Calculated properties

Rb2LiYSb2 (space group Ibam, orthorhombic) by r2SCAN+rVV10 → hole mass (along a) 0.53 m_e, hole mass (along c) 0.59 m_e, hole mass (along b) 7.2 m_e
C14H18N2Ni2O14 (space group P-1, triclinic) by r2SCAN+U+rVV10 → hole mass (at 8° from a) 8.5 m_e, hole mass (at 14° from the normal to the ac plane) 20 m_e, hole mass (at 3° from the normal to the ab plane) 37 m_e
Ba3CaTiWO9 (space group P63mc, hexagonal) by r²SCAN → hole mass (in the ab plane) 2.5 m_e, hole mass (along c) 6.6 m_e
BaMn(SO4)2 (space group C2/m, monoclinic) by r2SCAN+U → hole mass (along a) 3.5 m_e, hole mass (along b) 8.3 m_e
Tl3PaS4 (space group Cmmm, orthorhombic) by r2SCAN+rVV10 → hole mass (along c) 0.41 m_e, hole mass (along a) 0.42 m_e, hole mass (along b) 3.1 m_e
NaTlNbCl6 (space group P-31c) by r2SCAN+rVV10 → hole mass (in the ab plane) 4.5 m_e, hole mass (along c) 3.3 m_e
TlAgFe2Br8 (space group C2/m, monoclinic) by r2SCAN+U+rVV10 → hole mass (at 15° from [101]) 2.2 m_e, hole mass (at 22° from [10−1]) 3.4 m_e, hole mass (along b) 7.1 m_e
Rb3La2PuTe6 (space group C2/m, monoclinic) by r2SCAN+rVV10 → hole mass (at 5° from a) 1.9 m_e, hole mass (along b) 6.0 m_e, hole mass (at 5° from the normal to the ab plane) 20 m_e
MnPdAsO6 (space group C2/c, monoclinic) by r2SCAN+U → hole mass (along b) 1.4 m_e, hole mass (at 9° from c) 2.0 m_e, hole mass (at 9° from the normal to the bc plane) 6.1 m_e
C22H10F6 (space group P21/c, monoclinic) by r2SCAN+rVV10 → hole mass (along b) 1.6 m_e, hole mass (at 2° from c) 2.7 m_e, hole mass (at 2° from the normal to the bc plane) 35 m_e
NiPdO3 (space group R-3, rhombohedral) by r2SCAN+U → hole mass (in the ab plane) 3.3 m_e, hole mass (along c) 4.8 m_e
NaCaBeSi2O6F (space group P212121) by r²SCAN → hole mass (along b) 5.4 m_e, hole mass (along a) 8.1 m_e
CaLa2SnO6 (space group R-3, rhombohedral) by r²SCAN → hole mass (in the ab plane) 1.3 m_e, hole mass (along c) 2.1 m_e
AgFe2GaTe4 (space group I-42m) by r2SCAN+rVV10 → hole mass (in the ab plane) 0.91 m_e, hole mass (along c) 5.3 m_e
YPSe2S2 (space group P-1, triclinic) by r2SCAN+rVV10 → hole mass (at 20° from [01−1]) 1.0 m_e, hole mass (at 14° from [1−1−1]) 1.5 m_e, hole mass (at 20° from [101]) 3.5 m_e
Mo(PO4)2 (space group P-3m1, trigonal) by r2SCAN+rVV10 → hole mass (in the ab plane) 9.1 m_e, hole mass (along c) 8.1 m_e
iseite (Mn2Mo3O8) by r2SCAN+U → hole mass (in the ab plane) 14 m_e
Na2Pa2O5Cl2 (space group I4/mmm, tetragonal) by r²SCAN → hole mass (in the ab plane) 0.65 m_e
Au(AsF6)F (space group P21/c, monoclinic) by r2SCAN+rVV10 → hole mass (along c) 1.8 m_e
Rb2SrV4O12 (space group P4/nbm, tetragonal) by r²SCAN → hole mass (in the ab plane) 8.0 m_e, hole mass (along c) 3.4 m_e
ZnCo(PO4)(OH) (space group P-1) by r2SCAN+U → hole mass (along b) 3.2 m_e
C18H22Cl4N6O4Pt (space group P-1, triclinic) by r2SCAN+rVV10 → hole mass (normal to the bc plane) 8.9 m_e, hole mass (at 15° from [011]) 25 m_e
Na4Li2SnO5 (space group I4mm, tetragonal) by r²SCAN → hole mass (in the ab plane) 2.5 m_e, hole mass (along c) 8.7 m_e
C10H10N4O4S2 (space group P21/c, monoclinic) by r2SCAN+rVV10 → hole mass (along b) 4.0 m_e, hole mass (at 15° from [10−1]) 6.7 m_e, hole mass (at 34° from [101]) 8.4 m_e
FrGeAt3 (space group R3m, rhombohedral) by r2SCAN+rVV10 → hole mass (in the ab plane) 0.26 m_e, hole mass (along c) 0.099 m_e
Tl2TcCl6 (space group P-3m1, trigonal) by r2SCAN+rVV10 → hole mass (in the ab plane) 2.1 m_e, hole mass (along c) 15 m_e
PuVO3 (space group P-1) by r2SCAN+U → hole mass (at 18° from [110]) 26 m_e
C12H12Cl2N2O3 (space group P-1, triclinic) by r2SCAN+rVV10 → hole mass (at 9° from c) 2.6 m_e, hole mass (at 20° from the normal to the ac plane) 14 m_e
HfTiO4 (space group P2/c) by r²SCAN → hole mass (along b) 1.8 m_e, hole mass (at 38° from c) 2.0 m_e, hole mass (at 38° from the normal to the bc plane) 4.5 m_e
Rb2VCl4 (space group I4/mmm) by r2SCAN+U+rVV10 → hole mass (in the ab plane) 5.5 m_e
Ra2HIO6 (space group Cm, monoclinic) by r²SCAN → hole mass (at 5° from the normal to the ab plane) 6.0 m_e, hole mass (along b) 6.7 m_e, hole mass (at 5° from a) 41 m_e
Rb2DyTmSe4 (space group P2/m) by r2SCAN+rVV10 → hole mass (along a) 0.50 m_e, hole mass (along b) 0.50 m_e, hole mass (normal to the ab plane) 3.5 m_e